First-principles data

a-InGaZnO4 at a low density of 5.24 g/cm³, O atom (bonded to 1 In, 1 Ga and 1 Zn; to 1 In, 1 Ga and 2 Zn without the defect; 1.85 Å from the defect) at an O vacancy (charge +2; the missing O was bonded to 1 In and 3 Zn; nearest metals In at 2.2 Å, Zn at 2.3 Å, Zn at 2.4 Å, Zn at 2.5 Å and Ga at 3.6 Å) by DFT-r2SCAN (remark: such values missed their lab check; a learned potential made the glass; includes a lasting rearrangement of the glass) -> nuclear quadrupole coupling constant C_Q of ¹⁷O 5.77 MHz, electric field gradient asymmetry parameter 0.41